Calculated properties

amorphous InGaZnO4 (cooled at 3 K/ps), In atom (with a share of the trapped electrons; neighbours O at 2.06, 2.12, 2.46 and 2.51 Å; nearest metal In at 2.96 Å; 1.78 Å from the defect) at an O vacancy (charge 0; the missing O was bonded to 2 In and 1 Zn; nearest metals In at 1.8 Å, In at 1.9 Å, Zn at 2.0 Å, Ga at 3.0 Å and Zn at 3.4 Å) / HSE06 on r2SCAN geometries (remark: such values missed their lab check, which had only other elements; a learned potential made the glass; the sign means little, as η is near 1) / quadrupole coupling constant C_Q of ¹¹⁵In: 352 MHz / EFG tensor asymmetry: 0.97